Computed values

According to vdW-DF-C09, BaZrAl4Si3Ge (Pm) has a mixing energy relative to BaZrAl4Ge4 and BaZrAl4Si4 in the P2/m structure of 2.795 meV per atom.